DFT results

amorphous Hf0.71La0.17Al0.12OxNy (N/(N+O) = 0.4)
functional: r2SCAN
remark: a learned potential made the glass
static dielectric constant ε_0: 21.2

amorphous Sn0.51Zn0.25In0.24O1.63
functional: r2SCAN
remark: a learned potential made the glass
static dielectric constant ε_0: 14.7

amorphous Sn0.68Zn0.32O1.68
functional: r2SCAN
remark: a learned potential made the glass
static dielectric constant ε_0: 13.6

amorphous Y0.83Si0.17OxNy (N/(N+O) = 0.43)
functional: r2SCAN
remark: a learned potential made the glass
static dielectric constant ε_0: 18.7